Calculated properties

compound  case  theory  net atomic charge of Cu in the first product by Hirshfeld partitioning [e]  length of the newly formed C–H bond in the second product [Å]  Mayer bond order of the new C-H bond in the second product  Hirshfeld charge at the C center of the second product [e]
gas-phase abstraction Cu(Me-amd) + CH₃ → Cu(CH₃NC(CH₂)NCH₃) + CH₄  Me-amd: N,N'-dimethylacetamidinate  ωB97X-D3(BJ)  0.38  1.10  1.00  -0.17